Computed values

According to r2SCAN, rhombohedral Cs6Ti7Te14(02-21) in R-3 has an electron work function of 3.11 eV.